Calculated properties

an ordinary Al–O bond near the interface between the Al<sub>2</sub>O<sub>3</sub> film and the As-terminated In<sub>0.5</sub>Ga<sub>0.5</sub>As(001) surface (1.0 Å into the amorphous Al2O3 from interface 1, the upper As-terminated (001) face of In0.5Ga0.5As against Al2O3, total charge 0, reaction: Al-O + HCl → Al-Cl + H-O) was studied in r2SCAN+rVV10 (remark: one path at one site in one model; the bonds that change differ from those named; an end point may not be fully relaxed; more than one step, with one saddle converged; not checked against measurements), where its transition-state energy, E<sub>TS</sub>, with the bare neutral site and HCl in the gas phase as the energy zero equals 1.65 eV.